Simulation summary

1. chalcopyrite CuInTe2: r²SCAN+rVV10 density 6.04 g/cm³, energy above competing phases -27 meV/atom, cohesive energy 3.28 eV/atom; vs observed: density = 6.1 g/cm³ (chalcopyrite), cohesive energy = 2.78 eV per atom (mass spectrometry)